Computed values

[r2SCAN+rVV10] freestanding (001)-oriented HfO2 thin film 4 cation layers thick, cut from the ferroelectric orthorhombic Pca2_1 phase, polar axis [001], H2O-covered surfaces (2 H2O/26 Å² each) (remark: not checked against measurements; it may have no barrier to the lower form; sensitive to the arrangement of H; only metastable; the k-mesh can miss a band edge): ionisation energy (polarization's positive face) = 4.30 eV, ionisation energy (polarization's negative face) = 5.02 eV, electron affinity (polarization's positive face) = 0.71 eV, electron affinity (polarization's negative face) = 1.43 eV, computed band gap (counting any surface states) = 3.6 eV
[LC-ωPBE] near-interface Ga dangling bond backed by three N, Al2SiO5 on GaN(0001), 0.9 Å into the GaN from interface 1, the Ga face, (0001), of GaN against Al2SiO5, total charge 0, reaction: Ga• + H2 → Ga-H + H (remark: one path at one site in one model; the released atom ends up bonded, not free; not checked against measurements): energy of the initial state relative to the neutral dangling bond alone and H2 in the gas = 1.10 eV, energy of the transition state relative to the neutral dangling bond alone and H2 in the gas = 1.61 eV, reaction energy from separated reactants to separated products = 1.22 eV
[transition-state theory on r2SCAN+rVV10] Si(100)-(2×1) with two H per dimer, one on each dimer atom, reaction Si-H* + GeH4 → Si-GeH3* + H2, at a gas pressure of 10 Pa, in a 1.18 nm² simulation cell (remark: this method missed its lab check on sticking probabilities; a lower path may exist; with estimated vibrations): log10 of the prefactor of the reaction from the adsorbed state in s⁻¹ (250 °C) = 12.3, log10 of the rate constant of the reaction from the adsorbed state in s⁻¹ (250 °C) = -9.5
[a collision-limit estimate on PBE0-D3(BJ) with Lindemann falloff] the gas-phase reaction CoCp(CO)2 → CoCp(CO) + CO (remark: not checked against measurements; the products need a change of spin): log10 of an upper bound on the rate constant in s⁻¹ (300 °C, in 100 Pa of N2) = 4.5
[ωB97M-V/C-PCM//B3LYP-D4] the aqueous cleavage of the Si-F bond of Si(OH)3-F by water (helped by F⁻), 3 further explicit waters, etchant at 1 mol/L, associative path (remark: this method missed its lab check; the vibrations don't confirm a saddle): Gibbs energy of the second transition state relative to the separated reactants (H transfer, 25 °C) = 32.3 kJ/mol
[RPBE//rev-vdW-DF2] reaction SiCH3* → CH3* + Si* on Si-terminated ZrSi2(021) (axes c < a < b) (remark: not checked against measurements): reaction energy (each species adsorbed separately) = 0.02 eV
[r2SCAN-D4//ωB97X-D3(BJ)] pre-reaction complex of the gas-phase protolysis InF3 + HI → InF2I + HF, multiplicity: singlet (remark: not checked against measurements): enthalpy at 298 K relative to the separated reactants = -52.7 kJ/mol
[r2SCAN+rVV10] clean Cu2O(111) surface, surface Cu atom (bonded to 2 O; 0.7 Å below the surface's top heavy atom; one of 12 alike) (remark: another termination may be more stable; the surface is metastable, as it has a lower form): shortest bond length Cu-O = 1.80 Å, longest bond length Cu-O = 1.84 Å
[rev-vdW-DF2 on r2SCAN+rVV10 geometries] free-standing h-BN monolayer with one B vacancy, the 3 atoms bordering it swapped for O, plus one Y adatom (remark: the same calculation in r2SCAN+rVV10 missed its lab check): binding energy (at its deepest site, against the free atom, positive if bound) = 1.28 eV, energy relative to the free atom (at the transition state for passing through) = 0.86 eV, energy relative to an adatom on the pristine sheet (at its deepest site) = -0.71 eV, energy relative to an adatom on the pristine sheet (at the transition state for passing through) = 1.43 eV
[PBEsol + Boltzmann transport with a constant mean free path] L12 scandium trialuminide, DFT-r2SCAN optimised crystal structure (remark: the same calculation in r2SCAN missed its lab check): ordinary weak-field Hall coefficient at 295 K (negative if electron-like) = -0.318 ×10⁻¹⁰ m³/C
[r2SCAN] β-silicon nitride, P at the N position, charge 0, on the N site with 3 Si at 1.73 to 1.74 Å, atom: N with 3 Si at 1.75 Å, 4.8 Å from the defect: Bader charge of N (ground state) = -2.31 e, change in the Bader charge of N (from the perfect crystal) = 0.00 e
[r2SCAN with semicore states] a-InGaZnO4 cooled at a rate of 270 × 10¹² K/s, O atom (bonded to 2 In and 2 Zn at 1.87 to 2.22 Å), defect-free, melt-quenched sample 3 (remark: such values missed their lab check; a learned potential made the glass): quadrupole coupling C_Q of ¹⁷O = -1.77 MHz
[r2SCAN+rVV10] Rh_5 cluster on Ru(0001) with a 1/4 ML (2×2) O overlayer in hcp hollow sites, most stable of the structures adsorbed flat (remark: the slab's magnetism may be an artefact): shortest Rh-Rh distance within the cluster = 2.48 Å, shortest distance to a surface O atom = 2.06 Å, net Bader charge on the cluster = 0.21 e, net Hirshfeld spin moment on the cluster = 0.0 μB, adhesion energy against the free cluster frozen in this shape (positive if bound) = 12.36 eV
[ωB97M-V//ωB97X-D3(BJ)] gaseous ZnH(SiH3), name: hydrido(silyl)zinc: change in the cation's energy on relaxing from the neutral's geometry = -0.50 eV
[r2SCAN+rVV10] amorphous SiOₓ with x = 1.75 (modelled as Si40O70), reaction Si-Si + H2O → Si-OH + H-Si of one molecule with one Si-Si bond, at one 2.35 Å bond picked for a low product and as typical, with the attacked Si bonded to 3 O and 1 Si, and the leaving Si to 3 O and 1 Si at angles of 102°, 103° and 132° to the bond, in the product (remark: the glass is a bond-switching model): Bader charge of the attacked Si = 3.25 e, Bader charge of the leaving Si = 3.13 e, Bader charge of the molecule's O = -1.47 e, Bader charge of the transferred H = -0.66 e
[harmonic transition-state theory on optB88-vdW//rev-vdW-DF2] splitting of Rh(PF3)3* into co-products Rh(PF3)2* and PF3* on the (111) face of rhodium (remark: the same calculation in rev-vdW-DF2 missed its lab check on barriers; a bond is so stretched that an adsorbate may be little more than its pieces; the path may not begin at the reactant's pose; no saddle, as the path falls straight to the products): log10 of the forward rate constant in s⁻¹ (200 °C) = 12.8, log10 of the forward rate constant in s⁻¹ (300 °C) = 12.8, log10 of the forward rate constant in s⁻¹ (400 °C) = 12.7
[HSE06] vacant O site in amorphous In–Ga–Zn oxide (In:Ga:Zn = 2:1:2), O-site coordination 2 In + 1 Ga + 1 Zn, mean of 5 sites (remark: a learned potential made the glass; not checked against measurements): lowest single-hop barrier (charge +2, the vacancy moves) = 0.65 eV
[LAK] scandium digermanide (ScGe2) in Cmcm, orthorhombic, r2SCAN cell and atomic positions, with b > a > c: product ρλ of resistivity and mean free path (constant mean free path, along a) = 12.9 ×10⁻¹⁶ Ω m², product ρλ of resistivity and mean free path (constant mean free path, along b) = 19.3 ×10⁻¹⁶ Ω m², product ρλ of resistivity and mean free path (constant mean free path, along c) = 9.73 ×10⁻¹⁶ Ω m², product ρλ of resistivity and mean free path (constant mean free path, from the conductivity's mean over directions) = 12.9 ×10⁻¹⁶ Ω m²
[B2GP-PLYP-D3(BJ)//ωB97X-D3(BJ)] gas-phase dissociative electron attachment e⁻ + SiI(NMe2)2 → SiI(NMe2)⁻ + NMe2 (remark: not checked against measurements): thermochemical threshold energy at 0 K = 1.42 eV
[r2SCAN+rVV10] monoclinic (P21/c) HfO2 with Zr on 75% of the cation sites, with the dopants filling adjacent cation planes in turn, normal to the polar phase's a axis, stress-free, Zr24Hf8O64 cell (remark: not checked against measurements): energy relative to the polar Pca21 phase = -36.5 meV per formula unit
[r2SCAN] alpha-quartz silicon dioxide, Te at the O position, total magnetic moment 1 μB for q = +3 and 2 μB for q = +2 (remark: it has rearranged away from the named sites; a lower electronic state was found; an unsure charge correction; one charge would lose its carrier to a band; from an extrapolated curve; such barriers missed their lab check, and real ones can be far lower): Marcus capture barrier (hole capture at charge +2) = 0.61 eV
[HSE06] Si(001)/Si4O5N2 interface, Si dangling bond (backed by three Si, a centre of the Pb family) with added S near the interface, 0.9 Å deep in Si, measured from interface 1 (remark: one site in one model; a lower structure may be missing; the passivant also bonds to other atoms; a nearby site is lower; a lower state of another sort isn't counted; includes a wider rearrangement of the stack; this method missed its lab check): transition level above valence band of Si (+1/-1) = 0.96 eV
[r2SCAN+rVV10] polar orthorhombic HfO2 containing Zr on 25% of the cation sites in a planar arrangement, adjacent cation planes normal to the b axis being filled in turn, stress-free Hf24Zr8O64 supercell, uniform ferroelectric switching through the tetragonal phase: mean travel of the anions relative to the cations = 0.573 Å, effective charge of an anion over its travel = -1.95 e
[optB88-vdW//rev-vdW-DF2] acac adsorbed on Si-terminated CoSi2(111) precovered with 4.0 Si per nm², 1.49 nm² cell, acac: acetylacetonate (remark: the same calculation in rev-vdW-DF2 missed its lab check on clean surfaces; the surface itself rearranges; the clean surface's cell may differ in width): change in adsorption energy from the clean surface (positive if weaker) = -0.40 eV
[r2SCAN+rVV10] layered hexagonal GaN alloyed with Gd (8.33% of the cation sublattice), flat layers imposed, fully relaxed, single Ga44Gd4N48 SQS: mean Bader charge of Ga = 1.68 e, mean Bader charge of Gd = 1.91 e, mean Bader charge of N = -1.70 e
[PBEsol at r2SCAN's lattice] HZO (HfZrO4) in Pc, monoclinic, interstitial H, polar orthorhombic phase, Hf and Zr in alternate (001) planes, charge +1, C1 symmetry, local vibrational mode: the 3rd highest of 3, a bend or wag of H across its bond to O (remark: may lie within the host's longitudinal optical band): harmonic wavenumber = 812 cm-1
[ωB97X-D3(BJ)] gaseous CH2=CMeCOOMe⁺, doublet, cation of: methyl methacrylate: least positive Hirshfeld charge on one CH3 group = 0.22 e, most positive Hirshfeld charge on one CH3 group = 0.28 e, least positive Hirshfeld charge on one O atom = -0.12 e, most positive Hirshfeld charge on one O atom = -0.07 e, least positive Hirshfeld charge on one C atom that bears no H = 0.11 e, most positive Hirshfeld charge on one C atom that bears no H = 0.25 e
[rev-vdW-DF2] Al(CH3CH(CH2)CH3)(CH2CHCH2) adsorbed on Al/Ni-terminated NiAl(110): shortest bond from adsorbate Al to surface Ni = 2.46 Å, shortest bond from adsorbate Al to surface Al = 2.90 Å, shortest bond from adsorbate C to surface Al = 2.33 Å, longest Al-C bond length within the adsorbate = 2.10 Å, longest C-C bond length within the adsorbate = 1.54 Å
[r2SCAN-D4//ωB97X-D3(BJ)] gaseous BaI, name: barium monoiodide (remark: not checked against measurements; the ion may have a lower form; the neutral has a lower form): adiabatic ionization energy = 4.96 eV
[LDA] polar Pca2₁ phase of Hf0.5Zr0.5O2 with 6.25 cat.% Ga and compensating vacancies on 1.56% of O sites, (001) film, -1% biaxial strain, Hf15Zr15Ga2O63 SQS cell, homogeneous polarization switching via Pbcm with O crossing the cation planes (remark: not checked against measurements): switching barrier = 132.8 meV per formula unit, energy of the reversed state relative to the start, with the dopants left in place = 8.2 meV per formula unit, spontaneous polarization (half the charge switched along c) = 70.5 μC/cm²
[r2SCAN] MoP in P-6m2, free-standing 0.8 nm thick (0001) film, 5 atomic layers, both faces Mo-terminated, with 5.5 N atoms/nm² adsorbed in an ordered layer on the top face, 300 K, current along [11-20] (remark: not checked against measurements): ballistic conductance per width (Fermi level shifted by -0.2 eV) = 5.30 G₀/nm, ballistic conductance per width (Fermi level shifted by -0.1 eV) = 4.57 G₀/nm, ballistic conductance per width (Fermi level shifted by +0.1 eV) = 3.23 G₀/nm, ballistic conductance per width (Fermi level shifted by +0.2 eV) = 3.98 G₀/nm
[PBE0-D3(BJ)] gaseous HfF (remark: spin-orbit coupling is treated only roughly): dipole moment = 1.62 D, HOMO energy = -4.99 eV, computed HOMO-LUMO gap = 3.07 eV, zero-point energy = 4.1 kJ/mol, standard entropy at 298 K = 245 J/(mol K), harmonic wavenumber of the strongest infrared band = 683 cm-1